DFT results

compound & symmetry & system & theory & remark & result \\
\hline
beta-silicon nitride & P63/m & N monovacancy neighboring Ge replacing Si, charge -3, on the N site with 3 Si at 1.73 to 1.74 Å, atom: Ge with 2 N at 2.23 to 2.24 Å and 2 Si at 2.36 Å, part of the defect & PBEsol ΔSCF on r2SCAN geometries & such values missed their lab check & core-level Ge 2p binding-energy shift (relative to Ge on Si's site at charge 0) -4.01 eV \\
gaseous TaO(OMe)2⁻ & - & singlet, anion of: dimethoxooxotantalum & ωB97X-D3(BJ) & - & Hirshfeld charge on the Ta atom 0.17 e; Hirshfeld charge on the lone O on the central Ta -0.53 e; Hirshfeld charge on each methoxo ligand -0.32 e \\
amorphous mixed oxide of indium, gallium and zinc in the atomic proportions 4:1:1 & - & In atom (bonded to 5 O; 3.70 Å from the defect) at interstitial H (charge -1; as a hydroxyl; nearest metals Ga at 2.5 Å, In at 2.6 Å, In at 2.7 Å, Ga at 2.8 Å and In at 3.1 Å) & r²SCAN & not checked against measurements; a learned potential made the glass; metals trap two of the electrons, and in HSE06 such forms are almost never as stable as charge +1; includes a lasting rearrangement of the glass; without the cell's charged background, about 0.2 eV higher per unit of positive charge; with the core hole its sign may differ & initial-state In 1s binding-energy shift (relative to its element's mean in the defect-free film) 0.25 eV; initial-state In 1s binding-energy shift (relative to the same atom without the defect) 0.25 eV \\
WCl5 adsorbed on the hydroxylated α-Al2O3 (0001) surface (15.3 bridging OH nm⁻²) & - & coverage 0.73 per nm², reacted: WOHCl5 (with OH from the surface, unbound) & r2SCAN+rVV10 & not checked against measurements; other products may be lower & reactive adsorption energy from the gas (negative if exothermic) -1.50 eV \\